Calculated properties

When N-doped m-HfO2 (P21/c), 6.25% of anion sites substituted, with 3.12% compensating O vacancies (no applied stress or strain, modeled with a Hf32O58N4 cell) is calculated with r²SCAN+rVV10, the mean Born effective charge of Hf is 5.06 e, the mean Born effective charge of O is -2.58 e and the mean Born effective charge of N is -3.11 e.
When oxygen-deficient tetragonal HfO2 (P42/nmc), 3.12% of O sites vacant with no charge compensation (pseudomorphic to the polar phase's (111) plane biaxially strained by +2%, adopting its own minimum-energy orientation, Hf32O62 cell) is calculated with r²SCAN+rVV10 (remark: the tetragonal cell is distorted, and is tetragonal only on average), the mean Born effective charge of Hf is 5.12 e and the mean Born effective charge of O is -2.64 e.
We ran r²SCAN+rVV10 on HfO2 in the polar orthorhombic Pca2_1 phase ((001) film, ε_xx = ε_yy = +1%) and found that its mean Born effective charge of Hf is 5.20 e and its mean Born effective charge of O is -2.60 e.
When tetragonal P42/nmc Hf0.5Zr0.5O2 (epitaxially strained to the (011) plane of the polar phase at -1% biaxial strain, in its own lowest-energy orientation, single Hf16Zr16O64 SQS) is calculated with r²SCAN+rVV10, the mean Born effective charge of Hf is 5.32 e, the mean Born effective charge of Zr is 5.40 e and the mean Born effective charge of O is -2.68 e.
We ran r²SCAN+rVV10 on oxygen-deficient tetragonal Hf0.25Zr0.75O2 (P42/nmc), 4.69% of O sites vacant with no charge compensation (zero external stress, random alloy modelled by one Zr24Hf8O61 SQS) and found that its mean Born effective charge of Hf is 5.50 e, its mean Born effective charge of Zr is 5.19 e and its mean Born effective charge of O is -2.76 e.
When polar orthorhombic (Pca21) Hf0.5Zr0.5O2 with Se on 3.12% of the anion sites (zero external stress, random alloy modelled by one Hf16Zr16O62Se2 SQS) is calculated with r²SCAN+rVV10, the mean Born effective charge of Hf is 5.26 e, the mean Born effective charge of Zr is 5.32 e, the mean Born effective charge of O is -2.67 e and the mean Born effective charge of Se is -1.78 e.
We ran r²SCAN+rVV10 on magnesium- and hafnium-codoped wurtzite Al0.67Sc0.33N, with 2.08% and 2.08% of cation sites occupied, respectively (zero external stress, random alloy modelled by one Al30Sc16HfMgN48 SQS) and found that its mean Born effective charge of Hf (perpendicular to c) is 3.66 e, its mean Born effective charge of Hf (along c) is 4.46 e, its mean Born effective charge of N (perpendicular to c) is -2.76 e and its mean Born effective charge of N (along c) is -2.95 e.
When monoclinic (P21/c) Hf0.5Zr0.5O2 with uncompensated vacancies on 1.56% of the O sites (clamped to the polar phase's (111) plane at 0% biaxial strain, in its own lowest orientation, one quasi-random Hf16Zr16O63 cell) is calculated with r²SCAN+rVV10 (remark: the monoclinic phase is strongly distorted), the mean Born effective charge of Hf is 5.28 e, the mean Born effective charge of Zr is 5.18 e and the mean Born effective charge of O is -2.66 e.
When polar orthorhombic (Pca21) Hf0.5Zr0.5O2 with N on 6.25% of the anion sites and compensating vacancies on 3.12% of the O sites (stress-free, one quasi-random Hf16Zr16O58N4 cell) is calculated with r²SCAN+rVV10, the mean Born effective charge of Hf is 5.21 e, the mean Born effective charge of Zr is 5.30 e, the mean Born effective charge of N is -3.25 e and the mean Born effective charge of O is -2.67 e.
When tetragonal (P42/nmc) Hf0.5Zr0.5O2 with S on 3.12% of the anion sites (zero external stress, random alloy modelled by one Hf16Zr16O62S2 SQS) is calculated with r²SCAN+rVV10 (remark: the tetragonal cell is distorted, and is tetragonal only on average; the cell is held, and may deform if free), the mean Born effective charge of Hf is 5.28 e, the mean Born effective charge of Zr is 5.32 e, the mean Born effective charge of O is -2.68 e and the mean Born effective charge of S is -1.83 e.
We ran r²SCAN+rVV10 on polar orthorhombic (Pca21) HfO2 with N on 3.12% of the anion sites and compensating vacancies on 1.56% of the O sites ((001) film at +2% biaxial strain, Hf32O61N2 cell) and found that its mean Born effective charge of Hf is 5.15 e, its mean Born effective charge of O is -2.60 e and its mean Born effective charge of N is -3.03 e.